Within r2SCAN, UScC2 (space group R-3m) is found to have a mass density of 8.81 g cm⁻³, a signed distance to the hull of all other phases (positive above) of 14 meV/atom, a cohesive energy (E<sub>coh</sub>) of 6.66 eV atom⁻¹ and a N(E<sub>F</sub>) of 0.36 per eV per atom.
PbF4 (space group I41/amd) was studied in r2SCAN+rVV10, where its mass density equals 7.30 g cm⁻³ and its cohesive energy (E<sub>coh</sub>) equals 3.44 eV atom⁻¹. When PbF4 (I4/mmm) is measured, the density is 6.7 g/cm³ (293 K) and the cohesive energy is 3.02 eV per atom (heats of formation).
Within r2SCAN, KPt<sub>2</sub>In<sub>6</sub>Ga<sub>3</sub> (space group #191) is found to have a mass density of 8.04 g cm⁻³, a cohesive energy (E<sub>coh</sub>) of 3.34 eV atom⁻¹ and a N(E<sub>F</sub>) of 0.234 per eV per atom.
Within r2SCAN, LaCo<sub>5</sub>P<sub>3</sub> (space group #63) is found to have a mass density of 7.42 g cm⁻³, a signed distance to the hull of all other phases (positive above) of -5 meV/atom, a cohesive energy (E<sub>coh</sub>) of 4.91 eV atom⁻¹ and a N(E<sub>F</sub>) of 0.43 per eV per atom. Experiment gives LaCo5P3 (Cmcm) a density of 7.22 g/cm³ (X-ray density, X-ray diffraction).